First-principles data

Task: estimate the r2SCAN+rVV10 result for the etch step (*O)3Si(OH) + HF(g) → (*O)2SiF(OH) + *OH (HF breaking the Si-O back bond, with a neighbouring group of the surface as the proton's relay) on α-quartz SiO2(10-10) with 7.6 vicinal silanols per nm² (1.31 nm² cell).
Answer: r(Si–F) (newly formed bond, product) 1.57 Å, new O-H bond length in the product, shorter of two 0.96 Å and r(O-H), longer new bond, product 0.97 Å